First-principles data

At the DD-r2SCAN level, substitutional cadmium on the gallium site adjacent to substitutional cadmium on the gallium site in wurtzite gallium nitride [P63mc] (net spin moment: 3 μB for charge +1, 2 μB for charge 0) (remark: the spin is unsure; such values missed their lab check) shows a vertical emission energy if radiative (electron capture at charge +1) of 2.98 eV and a vertical photoionization energy (hole release from charge +1) of 0.71 eV.
At the r2SCAN meta-GGA level, B interstitial in a-Cu50Ta50 (relaxed from the largest voids, site-averaged) (remark: not checked against measurements; a learned potential made the glass) shows a solution energy (against bulk B) of -0.59 eV and a solution energy at the easiest hop's saddle (against bulk B) of 0.32 eV.
At the HSE06 on r2SCAN+rVV10 geometries level, a self-supporting (101)-cut sheet of tetragonal anatase (I41/amd) TiO2 made up of 4 layers of cations (2×1 periodicity, each surface with 1 × (3 O swapped for 2 N) per 39 Å² cell) (remark: not checked against measurements; these methods wrongly put other TiO2 phases below rutile) shows an energy relative to the bulk rutile (P42/mnm) phase and free NH3 and H2O at 0 K of 675.5 meV per cation and an energy of the crystal that it was cut from relative to the bulk rutile (P42/mnm) phase of -91.7 meV per cation.
At the ωB97M-V/SMD//B3LYP-D4 level, the first transition state in the aqueous cleavage of the Si-B bond of SiH2(OH)-BH3⁻ (a cluster model of boron-doped silicon) by NH2O⁻ (3 further explicit waters, etchant at 1 mol/L, direct path with no adduct; at this point: H transfer) (remark: continuum solvation is poor at so high a charge) shows a Si-B Wiberg bond order (bond to the leaving group) of 0.61, an intrinsic atomic orbital charge on the central Si of 1.11 e and an intrinsic atomic orbital charge on the leaving B of -0.66 e.
According to RPBE on r2SCAN geometries, antimony diffusion by exchange with a vacancy in nickel disilicide (NiSi2) [Fm-3m] (replacing silicon, with a silicon-site vacancy as its partner) (remark: not checked against measurements; an upper bound; activation energies built on it missed their lab check) has a migration barrier (in all three dimensions) of 1.37 eV and a top of the highest hop in which the guest moves (above the lowest guest-vacancy pair) of 0.92 eV.
At the rev-vdW-DF2 level, a 2-atom Pt cluster on β-Si3N4(10-10) with 4.5 NH2 and 4.5 NH per nm² (lowest form found, unreacted with the surface) (remark: the same calculation in r2SCAN+rVV10 missed its lab check; an atom lies within the surface; may include a change of the surface itself; a lower flat form between the capping groups may have been missed) shows a binding energy per atom against isolated adatoms (positive if bound) of 0.55 eV and an energy to detach one atom as an isolated adatom of 1.10 eV.
At the LAK on r2SCAN geometries level, an O atom (bonded to 3 Ga at 1.82 to 1.98 Å) in amorphous phase of In-Ga-Zn-O with 1:2:1 cation stoichiometry (pristine, quenched model 8) (remark: such values missed their lab check; a learned potential made the glass) shows a quadrupole coupling C_Q of ¹⁷O of -2.58 MHz.
According to PW6B95-D3(BJ)//ωB97X-D3(BJ), the prereaction complex for gas-phase formation of Hf(HCOO)I3 and HI from HfI4 and HCOOH by protonolysis (singlet state) (remark: not checked against measurements) has an enthalpy at 298 K relative to the separated reactants of -63.9 kJ/mol.
According to HSE06 on r2SCAN geometries, an O atom (bonded to 2 In and 1 Ga; 3.79 Å from the defect) at an O vacancy holding one H (charge -1; as H on metal; the missing O was bonded to 2 In and 2 Ga; nearest metals In at 1.8 Å, Ga at 2.0 Å, In at 2.1 Å, Ga at 2.5 Å and Ga at 3.7 Å) in amorphous In-Ga oxide (In:Ga = 1:2) (remark: such values missed their lab check; a learned potential made the glass; metals trap two of the electrons, and in HSE06 such forms are almost never as stable as charge +1) has a quadrupole coupling C_Q of ¹⁷O of 6.32 MHz.
At the binary-encounter-Bethe (BEB) theory on G0W0 levels//ωB97X-D3(BJ) level, gaseous GeF3Cl (name: chlorotrifluorogermane) (remark: this method missed its lab check) shows a peak total electron-impact ionization cross section of 8.71 Å².
At the ωB97M-V//r2SCAN+rVV10 level, pyridine adsorbed on 4H-SiC(000-1), with one H on each top C atom (coverage 1.02 per nm², intact) (remark: not checked against measurements) shows an adsorption energy (negative if bound) of -0.49 eV.
At the r2SCAN meta-GGA level, pentatitanium trisilicide (Ti5Si3) [P63/mcm] (Mn5Si3-type, (01-10)[2-1-10] shear, other stress components relaxed) (remark: run without spin, though a magnetic state lies lower at the highest stress) shows a strain normal to the plane (at 1.4% shear strain) of 0.0 %, a strain normal to the plane (at 3.5% shear strain) of 0.1 %, a strain normal to the plane (at 7% shear strain) of 0.2 %, a strain normal to the plane (at 10.5% shear strain) of 0.6 %, a strain normal to the plane (at 14% shear strain) of 1.0 % and a strain normal to the plane (at 17.5% shear strain) of 1.5 %.
According to RPBE, a substitutional carbon dopant adjacent to a substitutional silicon dopant in germanium-I (C3v-symmetric defect of charge 0, computed at the measured unit-cell dimensions) has a bond length Si-C (at the defect, 64-site cell, one k-point) of 1.979 Å.
According to rev-vdW-DF2, manganese interstitial embedded in the layer of an unsupported 2H-MoSe2 monolayer (remark: the same atoms are lower as another defect; not checked against measurements) has a formation energy when neutral (from α-Mn) of 3.04 eV.
According to ωB97M-V//r2SCAN+rVV10, the ligand transfer F* + NbCl5 → Cl* + NbFCl4, which hands Cl to a top Ga atom (originally bonded to 5 F) on GaF3(01-12) surface at its five-coordinated site (2.01 nm² supercell) (remark: not checked against measurements) has an adsorption energy before reaction (negative if bound) of -1.80 eV.
At the r2SCAN meta-GGA level, P21/c Hf0.5Zr0.5O2 with 6.25% of the cations replaced by Tb, charge-balanced by O vacancies at 1.56% site concentration (zero external stress, random alloy modelled by one Hf15Zr15Tb2O63 SQS) (remark: not checked against measurements) shows a mean optical permittivity of 4.62.
At the RPBE ΔSCF on r2SCAN+rVV10 geometries level, a surface W atom (bonded to 10 W, and to O of the adsorbate; 0.1 Å above the adsorbate-free surface's top heavy atom) beside intact adsorbed RuCpEt(CO)2 on clean (110) surface of tungsten (adsorption density 0.88 nm⁻²) (remark: its lab check passed, but had no case like this) shows a core-level W 4f7/2 binding energy (from the Fermi level, calibrated to one measured line) of 31.41 eV and a core-level W 4f7/2 binding-energy shift (relative to the substrate's own line) of 0.02 eV.
According to r2SCAN+rVV10, a gain peak (mostly the O-H stretch of weakly hydrogen-bonded OH bonded to Si) in the infrared difference spectrum (after less before, reacting groups only, field normal to the surface, 20 cm-1 line width) of the step O-H* + HfCl4 → O-HfCl3* + HCl on Si0.5Ge0.5(100) bearing OH at the Si end and H at the Ge end of each dimer, zigzagging along the dimer row (1.2 nm² surface cell) (remark: one random arrangement of the alloy; the product may have lower forms) has a harmonic wavenumber of 3763 cm-1.
At the r2SCAN+rVV10 level, a top Fe atom (originally bonded to 5 F) carrying 3 Cl (the surface has 3 F fewer) on FeF3(01-12) at its fivefold site (1.33 nm² cell) (remark: a state may be metastable) shows a Bader charge of the Fe atom of 1.72 e, a total Bader charge of the ligands of -1.46 e, an outward displacement of the Fe atom of 2.52 Å, a length of the Fe atom's shortest bond to the surface of 1.91 Å and a number of the Fe atom's remaining bonds to the surface of 2.
According to r2SCAN on HSE06 geometries, substitutional iridium on the gallium site in beta-gallium oxide (charge +2, spin 1, on the Ga site with 6 O at a mean 2.00 Å, about Cs symmetry, nucleus: O with 2 Ga at 1.90 to 2.03 Å and 1 Ir at 1.94 Å, 1.94 Å from the atom with the most spin, mean of 2 alike) has a quadrupole coupling eQVzz/h of ¹⁷O of -4.67 MHz and a net spin on the atom (in its Voronoi cell) of 0.165 electrons.
At the HSE06 ΔSCF on r2SCAN geometries level, substitutional beryllium on the indium site adjacent to a phosphorus-on-indium antisite defect in zinc-blende indium phosphide (charge +1, atom: P with 4 P at 2.24 to 2.26 Å, part of the defect) (remark: such values missed their lab check, which had only other elements; one k-point can split like atoms by about 0.3 eV) shows a core-level P 2p binding-energy shift (relative to the perfect crystal) of 3.53 eV.
According to r2SCAN meta-GGA, an O atom (bonded to 4 In; 3.99 Å from the defect) (the lower in shift of 2 such) at interstitial H (charge -1; as a hydroxyl; nearest metals In at 2.4 Å, In at 2.5 Å, In at 2.7 Å, In at 2.9 Å and In at 2.9 Å) in amorphous In2O3 (remark: not checked against measurements; a learned potential made the glass; it may ionize in a larger cell; metals trap two of the electrons, and in HSE06 such forms are almost never as stable as charge +1; includes a lasting rearrangement of the glass; without the cell's charged background, about 0.2 eV higher per unit of positive charge; with the core hole its sign may differ) has an initial-state O 1s binding-energy shift (relative to its element's mean in the defect-free film) of 0.24 eV and an initial-state O 1s binding-energy shift (relative to the same atom without the defect) of -0.01 eV.
At the LAK on r2SCAN geometries level, an In atom (bonded to 6 O at 2.15 to 2.28 Å) in amorphous InZnO_x (In/Zn = 1/2) (pristine, quenched model 5) (remark: such values missed their lab check, which had only other elements; a learned potential made the glass) shows a quadrupole coupling C_Q of ¹¹⁵In of -53 MHz.
According to r2SCAN meta-GGA, a Ga atom (bonded to 4 O; 2.86 Å from the defect) at interstitial H (charge +1; as a hydroxyl; nearest metals Ga at 2.4 Å, In at 2.6 Å, Ga at 2.9 Å, In at 2.9 Å and In at 3.1 Å) in amorphous InGaO_x (In/Ga = 2/1) (remark: such values missed their lab check; a learned potential made the glass) has a quadrupole coupling C_Q of ⁷¹Ga of 13.5 MHz and a field-gradient asymmetry η of 0.70.